First-principles data

Within PBEsol, Ti₄Nb₄Si₅Ge₃ (Pm) (-1.5% uniaxial strain along [100]) is found to have a lattice constant a of 8.672 Å, a lattice constant b of 3.568 Å, a lattice constant c of 8.879 Å, a density of 6.248 g/cm³, a mean distance to the nearest neighbour of 2.568 Å and a shortest distance from Ge to its first shell of neighbours of 2.527 Å.
Within r2SCAN, nisbite (nickel diantimonide) (+1.6% biaxial strain in the (010) plane) (remark: without LO-TO splitting) is found to have a top optical phonon of 235 cm⁻¹.